RbCaCl3 (space group Pm-3m) by AM05 → calculated direct band gap 5.548 eV